Computed values

compound & symmetry & theory & remark & mixing enthalpy (reference states: P and As, both in space group P-3m1) [meV/atom] \\
\hline
As₃P & No. 164 & r2SCAN meta-GGA & doubtful: it includes the strain energy of another functional's geometry & 21.09 \\
AsP₃ & No. 164 & RPA@r²SCAN & - & 16.28 \\